Computed values

Formula; Symmetry; Theory; Bulk modulus [GPa]
In2PSb; I-42d; MACE-MPA-0 (machine-learned potential); 49
HfPt2Te6; R-3; rVV10; 34
MgZn3Si2S8; R-3m; PET-OMat-S (machine-learned potential); 79
ScAlB4; Pmmm; DFT-PBEsol; 202